First-principles data

crystal	symmetry	case	functional	remark	result
amorphous In-Ga-Zn oxide (In:Ga:Zn = 1:1:4)	-	O atom (bonded to 1 Ga and 2 Zn; to 1 Ga and 3 Zn without the defect; 3.79 Å from the defect) at interstitial H (charge -1; as a hydroxyl; nearest metals Ga at 2.5 Å, Zn at 2.6 Å, Zn at 2.6 Å, Zn at 2.9 Å and Ga at 2.9 Å)	DFT (r2SCAN)	such values missed their lab check; a learned potential made the glass; it may ionize in a larger cell; metals trap two of the electrons, and in HSE06 such forms are almost never as stable as charge +1	¹⁷O C_Q -3.60 MHz; electric-field-gradient (EFG) asymmetry η 0.88
Ru	P63/mmc	randomly placed Ga atoms on Ru sites, 12.0 per 100 lattice sites	r²SCAN on PBEsol geometries	-	approximate relative contribution of ruthenium to the PDOS at E$_F$ 98 %; approximate relative contribution of gallium to the PDOS at E$_F$ 2 %
(100)-oriented Si$_{0.5}$Ge$_{0.5}$ in the 2×1 dimer reconstruction with one chemisorbed Cl at every dimer atom	-	F atom (bonded to Ge of the surface) of reacted NF3 (split into FN (on Ge and Si), F (on Si) and F (on Ge)), 0.82 nm⁻² coverage	r²SCAN+rVV10	one random arrangement of the alloy; other products may be lower	F–Ge bond length to the surface 1.77 Å; vertical distance above the highest heavy atom of the adsorbate-free surface -0.4 Å
luzonite Ga3AlAs4	P-43m	Bi on Al's site, an ordered alloy	hybrid DFT (HSE06)	-	zero-phonon line for hole capture in charge state 0 0.95 eV; d$_{FC}$ (hole capture, initial charge state 0) 0.11 eV; average phonon energy for hole capture in charge state 0 25 meV; lower-bound estimate of the Huang–Rhys parameter S for hole trapping in charge state 0 4.6; classical energy barrier for hole capture by multiphonon emission at charge 0 1.54 eV; peak emission energy E$_{em}$ for hole capture at charge 0 (if radiative) 0.84 eV